Q: What does PBE give for HfTiO4 (space group P21) (-0.5% uniaxial strain along [100])?
A: The longest Ti bond length in the first coordination shell is 2.246 angstrom and the mean strain normal to the load axis is 0.120 %.

Task: estimate the PBEsol result for ZrTiO₄ (space group Cmmm) ((001) in-plane biaxial strain of +1%).
Answer: longest Ti bond length in the first coordination shell 1.992 angstrom and εzz (z normal to the (001) plane) -0.651 %

Q: What does r²SCAN give for ZrTi₃N₄ (space group Cmmm) ((001) in-plane biaxial strain of -1.6%)?
A: The longest Ti bond length in the first coordination shell is 2.165 angstrom and the εzz (z normal to the (001) plane) is 1.062 %.

Task: estimate the PBEsol result for HfTiSi2 (space group P21/m) (-0.8% uniaxial strain along [001]).
Answer: longest Ti bond length in the first coordination shell 2.811 angstrom and mean strain normal to the load axis 0.230 %

Q: What does PBE give for TaTiRe2 (space group P2/m) (-1.5% biaxial strain in the (001) plane)?
A: The longest Ti bond length in the first coordination shell is 2.814 angstrom and the εzz (z normal to the (001) plane) is 1.649 %.

Task: estimate the PBE result for WTiO₄ (space group C2/m) ((001) in-plane biaxial strain of -0.5%).
Answer: longest Ti bond length in the first coordination shell 1.976 angstrom and εzz (z normal to the (001) plane) 0.260 %

Q: What does PBE give for alpha-PbO2-type TiO₂ (-0.8% uniaxial strain parallel to [001])?
A: The longest Ti bond length in the first coordination shell is 2.130 angstrom and the mean strain normal to the load axis is 0.268 %.

Task: estimate the PBE result for Bi2TiFeO6 (space group Amm2) (-1.5% biaxial strain in the (001) plane).
Answer: longest Ti bond length in the first coordination shell 1.895 angstrom and εzz (z normal to the (001) plane) 2.221 %

Task: estimate the PBE result for Zr₃TiS₈ (space group Amm2) (under 4.5 GPa pressure).
Answer: longest Ti bond length in the first coordination shell 2.795 angstrom and volume change -4.471 %

Task: estimate the PBEsol result for ZrTi₃O₈ (space group Cm) ((010) in-plane biaxial strain of -3%).
Answer: longest Ti bond length in the first coordination shell 2.112 angstrom and εzz (z normal to the (010) plane) 2.455 %

Q: What does PBE give for Ti₃CuAl₂ (space group P2/m) ((001) in-plane biaxial strain of +2%)?
A: The longest Ti bond length in the first coordination shell is 2.918 angstrom and the εzz (z normal to the (001) plane) is -1.396 %.

Task: estimate the r²SCAN result for Sr₃ZrTi₂O₉ (space group Cmmm) ((001) in-plane biaxial strain of -1.5%).
Answer: longest Ti bond length in the first coordination shell 2.025 angstrom and εzz (z normal to the (001) plane) 0.864 %